Crystal, Symmetry, Case, Theory, Remark, Result
Ti2TaZn6, #191, "neutral V_Ti, 27-atom simulation cell, with respect to the elemental phases", HSE06, doubtful: it includes the strain energy of another functional's geometry, E_f 2.1 eV
orthorhombic silicon disulfide, #72, "Rh_Si, Rh doping level: 25%", HSE06, -, calculated occupied-unoccupied gap 1.224 eV; total magnetic moment per cell 1 Bohr magnetons; largest atomic spin magnetic moment 0.489 Bohr magnetons
YRh2Sn(10-10), #194, t_film = 11.5 Å, HSE06, -, work function φ 3.8 eV
TiCuSn4, P4/mcc, "(101) surface, 4.2 Å film", PBEsol, -, calculated band gap 0.0 eV
Ta2WVS8, #156, "P_S (site 6 of 8), substitution level 1/24", r2SCAN+D3(BJ), -, density of states within about 0.4 eV of the Fermi energy 0.365 states/eV per atom; spin polarization near EF -20.09 %; total magnetic moment per cell 7.248 Bohr magnetons; largest atomic spin magnetic moment 1.018 Bohr magnetons
ZrTaCoSi2, I-4m2, "(100) surface, 7.5 Å film", HSE12s, doubtful, work function φ 4.3 eV
VSn2TaSe8, P2/m, "Sb substituting for Se (next to 1 Sn and 2 Ta), 1 in 16", r2SCAN+D3(BJ), -, substitution energy 1.4 eV
In5GaP5As, #25, "neutral V_P (site 4 of 5), supercell of 24 atoms", DD-RSH-CAM, -, calculated occupied-unoccupied gap 0.000 eV